{"compound": "vapor-phase conversion of Nb(CH3O)5 and SiH2Cl2 into Nb(CH3O)4Cl and SiH2ClOCH3 by exchange of ligands", "method": "transition-state theory with Eckart tunneling on PBE0-D3(BJ)//ωB97X-D3(BJ)", "remark": "not checked against measurements; a lower saddle may exist; overstated, as the saddle lies below the reactants", "log10 of the high-pressure-limit rate constant (cm³ molecule⁻¹ s⁻¹) at 100 °C": -14.8, "log10 of the high-pressure-limit rate constant (cm³ molecule⁻¹ s⁻¹) at 200 °C": -15.1, "log10 of the high-pressure-limit rate constant (cm³ molecule⁻¹ s⁻¹) at 300 °C": -15.3, "log10 of the high-pressure-limit rate constant (cm³ molecule⁻¹ s⁻¹) at 400 °C": -15.4}
{"compound": "α-cristobalite SiO2(101) with 4.9 Q³ silanols/nm²", "system": "O atom (in C6H20GeHfN3O3; bonded to H and Ge; donating an H bond to N; one of 2 alike) of the adsorbed product of the step Ge-O-H* + Hf(NMe2)4 → Ge-O-Hf(NMe2)3* + HNMe2 (earlier: GeCl4 binds at O-H and loses Cl as HCl, then H2O replaces the grafted group's Cl with OH, releasing HCl (three times)), coverage 0.61 per nm²", "method": "HSE06 ΔSCF on r2SCAN+rVV10 geometries", "remark": "not checked against measurements; the product may have lower forms", "ΔE_B(O 1s) relative to O bound to 2 H in H2O(g) [eV]": -2.71}
{"compound": "zinc-blende InAs", "space_group": "F-43m", "system": "vacancy on As's site, charge +3, no free-carrier scattering, 1e20 defects/cm³", "method": "HSE06 (partly with r2SCAN force constants) + T-matrix and Boltzmann transport", "remark": "the same calculation in r2SCAN missed its lab check on dopants that give free carriers; the defect's scattering is probably a little low; a lower structure may have been missed; this charge state may not be the stable one", "lattice thermal conductivity κ_L at 300 K for a boundary mean free path of 20 nm [W m-1 K-1]": 2.25, "lattice thermal conductivity κ_L at 300 K for a boundary mean free path of 100 nm [W m-1 K-1]": 3.76, "lattice thermal conductivity κ_L at 300 K for a boundary mean free path of 1000 nm [W m-1 K-1]": 5.84}
{"compound": "Br-exchanged Si(100)-(2×1):H (one H per dimer atom) with 1.7 H per nm² converted to Br", "system": "reaction H(surface) + 1/2 Br2(g) → Br(surface) + 1/2 H2(g), 1.18 nm² cell", "method": "r2SCAN+rVV10", "remark": "this method missed its lab check on metals", "avg. reaction energy, zero to current coverage [eV]": -1.44}
{"compound": "isolated neutral Mg–La atom pair", "system": "lowest electronic state found, relative to the separate atoms", "method": "scalar-relativistic PBE0", "remark": "not checked against measurements", "pair interaction energy at an interatomic distance of 0.6 Å [eV]": 727.8, "pair interaction energy at an interatomic distance of 0.7 Å [eV]": 440.1, "pair interaction energy at an interatomic distance of 0.8 Å [eV]": 272.0, "pair interaction energy at an interatomic distance of 0.9 Å [eV]": 176.4, "pair interaction energy at an interatomic distance of 1 Å [eV]": 120.8, "pair interaction energy at an interatomic distance of 1.1 Å [eV]": 86.47}
{"compound": "InGaZnO4 (R3m) with Nb on 11.1% of the In sites (1.4×10²¹ cm⁻³)", "system": "crystal with Ga and Zn in separate layers, periodic array of neutral dopants, at the undoped r2SCAN lattice, site symmetry m", "method": "r2SCAN meta-GGA", "remark": "not checked against measurements; another form is close in energy, and other methods may prefer it", "total magnetic moment per dopant [Bohr magnetons]": 1, "average linear lattice strain if the cell were allowed to relax [%]": 0.148, "stress-free strain along c [%]": 0.121, "lattice strain ε_⊥c for an unconstrained cell [%]": 0.161, "lattice strain Δa/a_0 normalised by the number of dopant atoms per unit volume [Å³]": 1.08, "calculated band gap change due to dopant-induced lattice strain alone [eV]": -0.016}
{"compound": "dissociation of adsorbed O2 into 2 adsorbed O atoms on Rh(111) at a Cl precoverage of 4.0 nm⁻²", "system": "1.01 nm² cell", "method": "harmonic transition-state theory on rev-vdW-DF2", "remark": "this method missed its lab check on clean surfaces' barriers", "decadic logarithm of the forward rate coefficient in s⁻¹ at 200 °C": 11.1, "decadic logarithm of the forward rate coefficient in s⁻¹ at 300 °C": 11.4, "decadic logarithm of the forward rate coefficient in s⁻¹ at 400 °C": 11.6, "log₁₀(k_−1/s⁻¹), reverse step, per site with θ = 1 for each reacting adsorbate, T = 300 °C": -7.4}
{"compound": "InGaZnO4 (amorphous, low density, 5.24 g/cm³)", "system": "O atom (bonded to 2 Ga and 1 Zn; 2.82 Å from the defect) at interstitial H (charge -1; as H on metal; nearest metals Ga at 1.6 Å, Zn at 1.7 Å, In at 3.3 Å, Ga at 3.4 Å and In at 3.4 Å)", "method": "LAK on r2SCAN geometries", "remark": "such values missed their lab check; a learned potential made the glass; usually not the lowest form at this charge; the sign means little, as η is near 1", "¹⁷O C_Q [MHz]": 3.71}
{"compound": "cubic nickel monoaluminide", "space_group": "Pm-3m, No. 221", "system": "substitutional Re on the Ni site (Re_Ni)", "method": "GGA-PBEsol", "remark": "not checked against measurements", "formation energy relative to the most stable Re site in the extreme Ni-rich limit, where a native defect has zero formation energy [eV]": 0.07, "formation energy relative to the most stable Re site in the extreme Al-rich limit, where a native defect has zero formation energy [eV]": 0.00, "relative formation energy of Re (most stable site = 0) at chemical potentials midway between the two limits [eV]": 0.00}
{"compound": "the aqueous oxidation of the Ge-Si bond of Ge(SiH3)(OH)2-SiH3 (a cluster model of SiGe) by HO2⁻", "system": "3 further explicit waters, etchant at 1 mol/L, multistep oxidation", "method": "ωB97M-V/SMD//B3LYP-D4", "remark": "this method missed its lab check; another path, with a much lower barrier, may be taken instead; ωB97M-V's barriers for Ge and SiGe are far above those from measured etch rates", "Gibbs free energy of activation ΔG‡ at 25 °C for the greatest climb from the reactants or any previously reached minimum [kJ/mol]": 40.0, "log₁₀(k_TST/s⁻¹) per bond (25 °C, [etchant] = 1 M)": 5.8, "dilute-limit log k at 25 °C (k = second-order Eyring rate constant per bond in M⁻¹ s⁻¹)": 8.6}
{"compound": "gas-phase ion-pair dissociation e⁻ + SeHCl → SeCl⁺ + H⁻ + e⁻", "method": "ωB97M-V//ωB97X-D3(BJ)", "remark": "not checked against measurements", "thermochemical reaction threshold ΔE(0 K) [eV]": 11.54}
{"compound": "a single W adatom on bare TiN(111), ending in Ti", "system": "unreacted with the surface", "method": "RPBE", "remark": "the same calculation in r2SCAN+rVV10 missed its lab check; the program warned about an electronic state; the slab's magnetism may be an artefact", "adatom adsorption energy vs. free atom, sign chosen so that positive means bound [eV]": 5.09}
{"compound": "first transition state in the aqueous cleavage of the Si-N bond of Si(NHSiH3)F2-NHSiH3 (a cluster model of silicon nitride) by HF with H3O⁺", "system": "3 further explicit waters, etchant at 1 mol/L, its parts already together, associative path; at this point: Si-F forms and H transfer", "method": "ωB97M-V/SMD//B3LYP-D4", "remark": "a structure keeps a stray imaginary mode", "WBI(Si–N_leaving)": 0.74, "IAO atomic charge at the Si centre [e]": 1.93, "IAO partial charge of the leaving nitrogen atom [e]": -1.17, "WBI of the forming Si–F bond": 0.14}
{"compound": "TiTaN2", "space_group": "I41/amd", "system": "Ru migration by the vacancy mechanism, an ordered alloy, on N's site, paired with a vacancy of N", "method": "PBEsol on r2SCAN geometries", "remark": "not checked against measurements", "binding energy of the solute–vacancy pair (positive values mean binding) [eV]": 0.77}
{"compound": "AlH2(N(CH3)2) adsorbed on Al-terminated γ-TiAl(110)", "method": "r2SCAN+rVV10//rev-vdW-DF2", "remark": "the same calculation in rev-vdW-DF2 missed its lab check; the slab's lower magnetic state isn't used", "adsorption energy, with more negative values meaning stronger binding [eV]": -2.55, "formation energy w.r.t. Al(s) + CH4(g) + NH3(g) + H2(g) [eV]": 0.20}
{"compound": "fluorite calcium difluoride", "system": "F self-interstitial complexed with a vacant Ca site (F_i–Va_Ca), charge -1", "method": "r2SCAN meta-GGA", "Bader atomic charge at a single F site (distance to defect centre: 0.0 Å) [e]": 0.07, "Bader atomic charge at a single F site (distance to defect centre: 1.4 Å) [e]": -0.13, "F Bader charge averaged over 3 atoms located 2.6 Å from the center of the defect [e]": -0.82, "F Bader charge averaged over 3 atoms located 2.7 Å from the center of the defect [e]": -0.82, "Bader atomic charge at a single F site (distance to defect centre: 2.9 Å) [e]": -0.82, "Bader atomic charge at a single Ca site (distance to defect centre: 3.6 Å) [e]": 1.68}
{"compound": "gaseous SnH2(NH2)2", "system": "name: diamidodihydridotin", "method": "ωB97X-D3(BJ)", "net atomic charge of tin in the Hirshfeld scheme [e]": 0.54, "partial charge (Hirshfeld) per terminal H on the central Sn [e]": -0.08, "Hirshfeld partial charge of each amido group [e]": -0.19}
{"compound": "gaseous NH2OH⁺", "system": "doublet, cation of: hydroxylamine", "method": "ωB97X-D3(BJ)", "vibrational zero-point energy [eV]": 1.086, "lowest harmonic wavenumber ν̃_min [cm-1]": 408, "highest ν_harm [cm-1]": 3644}
{"compound": "non-crystalline MgSiO3", "system": "reaction Mg-O + H2O → Mg-OH + H-O of one molecule with one Mg-O bond, at one 1.97 Å bond picked for a low transition state and for a low product, with the attacked Mg bonded to 4 O, and the leaving O to 1 Si and 2 Mg at angles of 91° and 141° to the bond", "method": "r2SCAN+rVV10", "remark": "a learned potential made the glass; other bonds change too; rough, as the saddle's unstable mode wasn't resolved; the attacked bond doesn't fully break; a higher saddle may lie on the way", "ZPE correction to the TS energy (relative to the gas-phase molecule and the empty glass) [eV]": 0.06}
{"compound": "the gas-phase oxidative addition Ir(C2H4)(acac) + Si2H6 → Ir(C2H4)(SiH3)2(acac)", "system": "acac: acetylacetonate", "method": "r2SCAN-D4//ωB97X-D3(BJ)", "remark": "the same calculation in ωB97M-V missed its lab check on transition metals' reaction enthalpies; the bond is only partly broken in the product", "Δ_rH(298 K) [kJ/mol]": -283.6}
{"compound": "β-Ga2O3(010) slab with a fluorinated surface holding 11.6 F per nm²", "system": "ligand transfer F* + AlCl(CH3)2 → Cl* + AlF(CH3)2, which hands Cl to a top Ga atom (originally bonded to 3 F and 2 O; already with 1 Cl in place of as many F), 1.37 nm² cell", "method": "ωB97M-V//r2SCAN+rVV10", "remark": "r2SCAN+rVV10 missed its lab check on barriers; a higher saddle may lie on the way; other bonds change too; the surface is metastable, as it has a lower form", "backward barrier from the adsorbed product state [eV]": 0.33}
{"compound": "SrRuO3/t-PbTiO3 (P4mm)/SrRuO3 (001) junction with RuO2-terminated electrodes at zero bias (short circuit)", "system": "17 cation planes thick, ending in PbO, cubic perovskite SrRuO3 strained to fit the film, abrupt single-domain model, with Ba in place of all the outermost cations at its top interface, polarized away from the top interface", "method": "PBEsol with a finer k-mesh on r2SCAN+rVV10 geometries", "remark": "the same calculation in HSE06 missed its lab check; sensitive to spin; a band edge is near the Fermi level in r2SCAN+rVV10, so carriers may spill into the film", "n-type SBH (polarization away from the interface) [eV]": 1.26, "Φ_n (P pointing toward the interface) [eV]": -0.03, "hole SBH at the interface on the tail side of the polarization vector [eV]": 0.36, "Φ_p (P pointing toward the interface) [eV]": 1.65}
{"compound": "gas-phase dissociation Htriaz → (CH3)2CHNHNNC(CH3)2 + H", "system": "parent molecule: 1,3-diisopropyltriazene", "method": "r2SCAN-D4//ωB97X-D3(BJ)", "remark": "not checked against measurements", "BDE at 0 K [eV]": 3.02}
{"compound": "atomic Br adsorbed on bare Ru(0001)", "system": "coverage 0.99 per nm²", "method": "r2SCAN+rVV10", "net QTAIM charge of the adsorbate [e]": -0.36, "adsorption-induced work function change [eV]": -0.17, "size of the Hirshfeld-partitioned spin moment on the adsorbed species [Bohr magnetons]": 0.00}